Benchmark for GdIn3 (Pm-3m)

Lattice constant a: calculated: vdW-DF-cx 4.597 Å; HSE06 4.647 Å; LDA 4.522 Å; PBEsol 4.581 Å; rVV10 4.698 Å; r2SCAN+rVV10 4.602 Å; PBE0 4.641 Å; vdW-DF3-opt2 4.625 Å; PBE 4.675 Å; r2SCANh 4.632 Å; r2SCAN+D4 4.613 Å; AM05 4.589 Å; B3LYP 4.728 Å; r2SCAN 4.639 Å | lab: 4.606 Å (powder, 297 K, X-ray diffraction); 4.61 Å (AuCu3 type, X-ray diffraction)